Compound & System & Theory & Remark & Result \\
\hline
transition state of the gas-phase reaction Ru(C2H5)Cp(CO)2 + Si(OH)(OSiH3)3 → Ru(C2H5)(OH)(CO)2 + Si(OSiH3)3(cyclo[CHCHCHCHCH]) & singlet path, step 1 of 2; second reactant: a molecular model of a lone silanol; surface modeled: silica & ωB97X-D3(BJ) & another of the model's groups binds in the highest saddle, which may lie too low & interatomic distance R(Ru-C) for the bond cleaved during the reaction 2.37 Å; Ru–C Mayer BO (bond cleaved in the reaction) 0.96; interatomic distance R(Si-O) for the bond cleaved during the reaction 1.70 Å; Si–O Mayer BO (bond cleaved in the reaction) 0.96; r(Ru–O) for the bond made in the reaction 2.14 Å; Mayer bond order (MBO) of the Ru–O bond created during the reaction 0.20 \\
the reactant complex of the gas-phase reaction Ru(cyclo[CHCHCHCHN])(EtCp) + Si(NH2)4 → Ru(cyclo[CHCHCHCHN])(NH2) + Si(NH2)3(cyclo[C(CH2CH3)CHCHCHCH]) & singlet; second reactant: a molecular model of an amino group; surface modeled: silicon nitride & ωB97X-D3(BJ) & - & interatomic distance R(Ru-C) for the bond cleaved during the reaction 2.15 Å; Ru–C Mayer BO (bond cleaved in the reaction) 2.54; interatomic distance R(Si-N) for the bond cleaved during the reaction 1.72 Å; Si–N Mayer BO (bond cleaved in the reaction) 1.15; r(Ru–N) for the bond made in the reaction 4.07 Å; Mayer bond order (MBO) of the Ru–N bond created during the reaction 0.00 \\